trigonal MoTaBa2O6 [P-3m1]
functional: r²SCAN
volume: 14 Å³/atom

orthorhombic SnAu2HgSe4 [I222]
functional: r²SCAN+rVV10
density: 8.05 g/cm³
cohesive energy: 3.04 eV/atom

orthorhombic TiMnO4 [Pmn21]
functional: r²SCAN
net magnetic moment: 0.0 μB/atom

orthorhombic SiOI2 [Cmc21]
functional: the Bethe-Salpeter equation (on r²SCAN's bands)
binding energy of the lowest singlet exciton by the Bethe-Salpeter equation: 1.535 eV
height of the first bright exciton above the lowest singlet: 16 meV
separation of the lowest singlet from the first that isn't dark: 16 meV
total oscillator strength of the first bright exciton: 0.70 per nm³
best-polarised oscillator strength of the first bright exciton: 2.1 per nm³
height of the lowest singlet exciton above the lowest triplet: 560.5 meV

orthorhombic Au3Cs3Sb2 [Cmme]
functional: r²SCAN
volume: 40 Å³/atom

orthorhombic YF3
functional: r²SCAN
formation energy: -4.5 eV/atom
experiment: formation enthalpy -410.7 kcal/mol (orthorhombic, 298 K)

monoclinic CaSrH4 [P21/m]
functional: r²SCAN
formation energy: -0.7 eV/atom

Y2GaAl5 [Amm2]
functional: r²SCAN
volume: 20 Å³/atom